DFT results

Q: What does r2SCAN + T-matrix and Boltzmann transport give for Si-site Rh in 4H-carborundum (P63mc) (4H polytype, Si(h) site, q = +1, no phonon-carrier scattering, defect concentration 1×10²⁰ cm⁻³, directionally averaged) (remark: this method missed its lab check on dopants that give free carriers; the defect's scattering is probably a little low)?
A: The lattice thermal conductivity at 300 K (free paths limited by boundaries to 20 nm) is 25.4 W/(m K), the lattice thermal conductivity at 300 K (free paths limited by boundaries to 100 nm) is 54.1 W/(m K) and the lattice thermal conductivity at 300 K (free paths limited by boundaries to 1000 nm) is 89.2 W/(m K).